PBE+D3(BJ) run on SrZrC2I2 [Cm], +2.4% biaxial strain in the (001) plane, other dimensions held finished: mean distance to the nearest neighbour = 2.287 Å, shortest distance from Zr to its first shell of neighbours = 2.203 Å, longest distance from Zr to its first shell of neighbours = 2.696 Å
PBEsol run on C2 Cr1 Mo2 Nb1 [P3m1], constrained to the TaNbMo2C2 lattice finished: mean distance to the nearest neighbour = 2.101 Å, mean distance from the Cr site to its 3 nearest neighbours = 2.024 Å